the YAuO3(101) surface [Pbcm] was studied in r2SCAN, where its surface energy σ equals 1.1 J/m^2.
Within r2SCAN, the (017) surface of Ba2Sr3Pd [Immm] is found to have a surface energy σ of 0.4 J/m^2.
the Pb2ZrTiO6(01-12) surface [R3] was studied in r2SCAN (remark: perhaps lowered by a distortion), where its surface energy σ equals 1.0 J/m^2.
the ThGe2(001) surface [Cmcm] was studied in r2SCAN, where its surface energy σ equals 1.0 J/m^2.
Within r2SCAN, the alpha-PbBiVO5(-321) surface is found to have a surface energy σ of 0.3 J/m^2.
The (211) surface of AuCd3 [Pm-3m] was studied in r2SCAN, where its surface energy σ equals 0.5 J/m^2.
Within r2SCAN, the pyrite-type OsSe2(100) surface is found to have a surface energy σ of 1.2 J/m^2.
the Mg3MoN4(120) surface [Pmn21] was studied in r²SCAN+rVV10, where its surface energy σ equals 1.5 J/m^2.